Task: estimate the SevenNet-0 (machine-learned potential) result for a substitutional zirconium impurity at the tantalum site (Zr_{Ta}) in Ta2W2MoN5 in P-6m2 (1 in 8).
Answer: energy of substitution -0.96 eV

Q: What does SOGGA give for a substitutional zirconium impurity at the scandium site (Zr_{Sc}) in ScRhAu2 in I4/mmm (1 in 9)?
A: The D(E) averaged from about 0.4 eV below to about 0.4 eV above EF is 0.440 states/eV per atom.

Task: estimate the r2SCAN result for the (100) surface of LiSrBi in Pnma (4.0 Å film).
Answer: E_vac − E_CBM 1.66 eV

Q: What does HISS give for ordered CdS0.6Se0.4 in Imm2?
A: The calculated minimum direct energy gap is 2.082 eV.

Q: What does optB88-vdW give for a sheet of AgSb2Te4 in R-3m (1 layer)?
A: The formation enthalpy is -0.02 eV atom⁻¹.

Task: estimate the PET-MAD-S 1.6 (machine-learned potential) result for CaAuMg2Ga in Fmm2.
Answer: atomic volume 22.6 Å³/atom

Task: estimate the PET-MAD-S 1.6 (machine-learned potential) result for BaSrSi in F-43m.
Answer: atomic volume 39.6 Å³/atom

Q: What does rVV10 give for 1T-PdS2 in P-3m1?
A: The D(E) averaged from about 0.4 eV below to about 0.4 eV above EF is 0.350 states/eV per atom.

Q: What does MS1 give for a (010)-oriented scandium(III) telluride surface in C2/m (18.2 Å film)?
A: The ionization potential is 4.93 eV.

Task: estimate the HISS result for a substitutional germanium impurity at the arsenic site (Ge_{As}) in RuPdAs in F-43m (1 in 16).
Answer: D(E) averaged from about 0.4 eV below to about 0.4 eV above EF 0.335 states/eV per atom

Task: estimate the HSE06+D3(BJ) result for a sheet of Hf3VS2Se6 in Cm (1 layer).
Answer: magnetization M 0.08 μB per atom

Q: What does r2SCAN give for Hf3TiNb2CoSb2 in Amm2?
A: The formation enthalpy is -0.37 eV atom⁻¹.

Task: estimate the r2SCAN result for a neutral ruthenium antisite on the yttrium site (Ru_{Y}) (8-fold site) in Y3Ru2Ni in P4/mmm (24-atom cell, from the pure elements) (remark: doubtful: a label or description may not fit the structure that was computed).
Answer: defect formation enthalpy ΔHf 2.13 eV

Q: What does optB88-vdW give for Cd2SnPbP4 in I-4?
A: The polycrystalline shear wave velocity is 2.154 km/s and the θD from the mean sound velocity is 237.2 K.

Task: estimate the PET-MAD-S 1.6 (machine-learned potential) result for PbGeSi3 in Imm2.
Answer: formation enthalpy 0.23 eV atom⁻¹

Task: estimate the PBEsol result for a (001)-oriented BaCaSn surface in Pnma (19.1 Å film).
Answer: E_vac − E_CBM 2.13 eV

Q: What does rSCAN give for ordered W0.8Mo0.2C in P-6m2?
A: The D(E) averaged from about 0.4 eV below to about 0.4 eV above EF is 0.163 states/eV per atom.

Task: estimate the r2SCAN result for a neutral vacant silver site (Vac_{Ag}) in BaMgAg in I4/mmm (30-atom cell, from the pure elements).
Answer: defect formation enthalpy ΔHf 0.89 eV

Task: estimate the HSE06 result for a (100)-oriented Ca2GeP2 surface in Cmc21 (3.8 Å film).
Answer: ionization potential 3.17 eV

Q: What does PBEsol+DMFT give for a (001)-oriented CoNi5 surface in P2/m (18.0 Å film)?
A: The largest long-lived d-shell local moment in the paramagnetic state is 1.229 Bohr magnetons, the largest equal-time local magnetic moment of any d shell is 1.737 Bohr magnetons and the mass enhancement m*/m is 2.611.

Q: What does PBEsol+SOC give for UPS in P4/nmm (remark: doubtful)?
A: The D(E) averaged from about 0.2 eV below to about 0.2 eV above EF is 1.574 states/eV per atom, the largest on-site spin moment is 0.954 Bohr magnetons and the largest magnitude of the atomic orbital moment μL is 0.867 Bohr magnetons.
As measured, it has an ordered moment of 1.6 μB (ZrSiS type, for U).

Task: estimate the r²SCAN+SOC result for a substitutional germanium impurity at the aluminum site (Ge_{Al}) (next to 6 Al and 8 Ru) in Ru3AuAl4 in Pmmm (1 in 16) (remark: doubtful: it includes the strain energy of another functional's geometry).
Answer: energy of substitution 1.09 eV

Task: estimate the HSE06 result for a substitutional silver impurity at the germanium site (Ag_{Ge}) in lithium niobate-type zinc metagermanate (1 in 8).
Answer: calculated maximum gap around the Fermi energy 1.786 eV, calculated HOMO-LUMO energy gap ΔEHL 0.707 eV, total magnetic moment per cell 1 Bohr magnetons and largest on-site spin moment 0.327 Bohr magnetons

Task: estimate the HSE06 result for a (11-20)-oriented Ti4GaC2Se surface in P-6m2 (7.8 Å film).
Answer: work function Φ 3.38 eV

Task: estimate the BEEF-vdW result for a neutral nickel antisite on the iridium site (Ni_{Ir}) in IrNi5 in P-62m (36-atom cell).
Answer: D(E) averaged from about 0.4 eV below to about 0.4 eV above EF 1.500 states/eV per atom, DOS spin polarization near EF -55.19 % and largest on-site spin moment 0.831 Bohr magnetons

Q: What does PET-OMat-S (machine-learned potential) give for Mg2Ag3In in Cmmm?
A: The formation enthalpy is -0.19 eV atom⁻¹.

Q: What does PBEsol give for Rb2TlTb3S6 in C2/m?
A: The largest on-site spin moment is 5.861 Bohr magnetons.

Task: estimate the PBEsol+DMFT result for HfZrMoO6 in Cm.
Answer: largest long-lived d-shell local moment in the paramagnetic state 1.759 Bohr magnetons and largest equal-time local magnetic moment of any d shell 2.170 Bohr magnetons

Q: What does BEEF-vdW give for a (001)-oriented Ti5MnPt6 surface in Immm (5.9 Å film) (remark: doubtful)?
A: The magnetization M is 0.22 μB per atom.

Task: estimate the HSE06 result for a substitutional bismuth impurity at the tin site (Bi_{Sn}) in magnesium hexafluorostannate in R-3 (1 in 4).
Answer: energy of substitution 3.41 eV

Task: estimate the r2SCAN result for a substitutional cobalt impurity at the nickel site (Co_{Ni}) in Li2NiCuO4 in P2/m (1 in 4).
Answer: lattice parameter a 5.042 Å, lattice parameter b 2.763 Å, lattice constant c 5.077 Å, ⟨dNN⟩ (dopant site, 6-fold coordination) 1.907 Å and lattice volume change on a per-atom basis 0.776 %

Task: estimate the PET-MAD-S 1.6 (machine-learned potential) result for HfZr9Ga6O2 in C2/m (middle pair).
Answer: pair association energy (negative favors association) 0.007 eV